{"formula": "Hg2SnBi5", "sg": "#8", "xc": "GGA-PBEsol", "average nearest-neighbor distance at the 8-coordinate Sn site [Å]": 3.289}